Pt₄MoZr in Pmmm
functional: HISS
density of states within about 0.2 eV of the Fermi level: 0.396 states/eV per atom